We ran HSE06 on the (010) surface plane of ordered Ga0.6Al0.4P0.8Sb0.2 (Cm, monoclinic) (7.9 Å slab) and found that its calculated band gap is 1.8 eV.
We ran PBEsol on the (101) surface plane of FeIr4Zn intermetallic (P4/mmm, tetragonal) (10.5 Å slab) (remark: not the ground state) and found that its E_surf is 2.7 J/m².